Computed values

Crystal  Space group  Case  Functional  Remark  Surface energy γ [J m-2]  experiment
(100)-oriented SiPN$_{3}$ surface  P2$_{1}$, no. 4  -  r²SCAN  -  1.72  -
(221)-oriented Ti$_{2}$TaGe$_{2}$ surface  P4/mbm, no. 127  -  r²SCAN  -  1.99  -
(11-22)-oriented 6H-BaTcO$_{3}$ surface  P6$_{3}$/mmc, no. 194  -  r²SCAN  -  1.44  -
(131)-oriented HfTa$_{3}$Si$_{2}$ surface  Fmm2, no. 42  -  r²SCAN  -  2.56  -
(110)-oriented Th$_{2}$Cu$_{2}$Sn surface  P4/mbm, no. 127  -  r2SCAN+rVV10  -  1.49  -
(111)-oriented NiRu$_{3}$Ga$_{4}$ surface  Pmmm, no. 47  treated as non-magnetic  r²SCAN  -  2.02  -
(01-12)-oriented Sr$_{3}$ZnSb$_{2}$O$_{9}$ surface  P-3m1, no. 164  -  r²SCAN  -  1.02  -
(20-21)-oriented Mg$_{15}$Si surface  P-6m2, no. 187  -  r²SCAN  -  0.69  -
Na2CaI4  Cmmm  (201) surface  r2SCAN+rVV10  -  0.22  -
(10-10)-oriented Hf$_{3}$Se$_{4}$ surface  P6$_{3}$/m, no. 176  -  r²SCAN  -  0.71  -
(310)-oriented ordered Cd$_{0.75}$Zn$_{0.25}$Se surface  P-43m, no. 215  -  r2SCAN+rVV10  perhaps lowered by a distortion  0.62  -
(111)-oriented Mg$_{2}$Te$_{3}$O$_{8}$ surface  C2/c, no. 15  -  r²SCAN  -  0.48  -
NaCuS2  Pnnm  (010) surface  r2SCAN+rVV10  -  0.37  -
(010)-oriented Ca$_{5}$(BO$_{3}$)$_{3}$F surface  Cm, no. 8  -  r²SCAN  -  1.97  -
(31-2)-oriented Fe$_{3}$Ni$_{8}$ surface  C2/m, no. 12  -  r²SCAN  -  2.20  -
(100)-oriented Mn$_{5}$Al surface  Cmmm, no. 65  -  r²SCAN  -  1.67  -
(11-22)-oriented C14 NbMn$_{2}$ surface  -  -  r²SCAN  -  2.28  -
(10-11)-oriented SrMg$_{2}$Sb$_{2}$ surface  P-3m1, no. 164  -  r²SCAN  -  0.44  -
(310)-oriented Zr$_{21}$S$_{8}$ surface  I4/m, no. 87  -  r²SCAN  -  1.57  -
(1-11)-oriented Pb$_{4}$Ti$_{2}$Sb$_{2}$O$_{13}$ surface  P1, no. 1  -  r2SCAN+rVV10  -  1.23  -
Ta5GeB2  I4/mcm  (112) surface  r²SCAN  -  3.17  -
(210)-oriented LaMgNi$_{4}$ surface  F-43m, no. 216  treated as non-magnetic  r2SCAN+rVV10  -  1.79  -
(331)-oriented MgAgAs-type PrPtBi surface  -  -  r²SCAN  -  1.17  -
ScRhTe  F-43m  (210) surface  r2SCAN+rVV10  -  1.44  -
(11-22)-oriented Zr$_{5}$HgPb$_{3}$ surface  P6$_{3}$/mcm, no. 193  -  r²SCAN  -  1.32  -
(310)-oriented Y$_{5}$AlSe$_{4}$ surface  I4/m, no. 87  -  r²SCAN  -  0.64  -
(100)-oriented TaV$_{5}$C$_{4}$ surface  C2/m, no. 12  -  r²SCAN  -  2.10  -
(01-11)-oriented Ta$_{3}$Fe$_{8}$Ga surface  P3m1, no. 156  -  r²SCAN  -  2.62  -
(11-26)-oriented α-aluminium fluoride surface  R-3c, no. 167  -  r²SCAN  -  1.14  -
(013)-oriented FeCoSi surface  Pnma, no. 62  -  r²SCAN  -  1.84  -
(110)-oriented cubic indium phosphide surface  F-43m, no. 216  -  r2SCAN+rVV10  -  0.85  surface energy 0.86 J/m² ((110) face, fracture surface energy)
(0001)-oriented SrAl$_{2}$As$_{2}$O$_{7}$ surface  R-3, no. 148  -  r²SCAN  may be polar  1.97  -